First-principles data

Within r²SCAN, In_Ga–S_O in β-Ga2O3 (space group C2/m) is found to have a metastable (2+/3+) triple donor level above the valence band of -0.27 eV, a metastable (+/2+) double donor level above the valence band of 0.93 eV and a metastable (0/+) donor level above the valence band of 0.43 eV.
Mg_Hf–W_Hf in HfZrO4 (space group Pc) (alloy in an ordered configuration) was studied in r²SCAN, where its metastable (4−/3−) transition level above the valence band equals 4.42 eV.
Within PBE0, Si on Hf's site next to a vacancy of Hf in HfO2 (space group Pca21) (remark: the host may rearrange around Si_Hf–v_Hf(0)) is found to have a metastable (−/0) acceptor level above the valence band of 2.17 eV.
Within HSE, Cl_O–O_i in baddeleyite (ZrO2) (remark: Cl_O–O_i(+3) has rearranged away from the named sites) is found to have a metastable (2+/3+) triple donor level above the valence band of 1.52 eV and a metastable (2+/3+) triple donor level below the conduction band of 3.69 eV.